{"compound": "TiAgB", "space_group": "Cmcm", "method": "GGA-PBEsol", "lowest zone-centre optic mode frequency (negative when imaginary) [cm⁻¹]": 150.2}